| crystal | space group | case | method | remark | heat of solution without zero-point correction [eV] |
|---|---|---|---|---|---|
| TiAl3 | I4/mmm | bound C–vacancy pair, with the vacancy on the Al site,, the lowest of the inequivalent Al sites, C next to 2 Ti and 3 Al, including the vacancy's formation, C taken from diamond, removed Al referred to the pure element | r2SCAN | not checked against measurements | 2.37 |